Computed values

| Compound | Symmetry | System | Method | Ionization energy [eV] |
|---|---|---|---|---|
| (110) Rb2CaBr4 surface | C2/m | film 8.2 angstroms in thickness | DFT-PBEsol | 6.3 |
| PdAs2O6 | P-31m | (11-20) surface, 4.9 Å film | DFT-r2SCAN | 7.6 |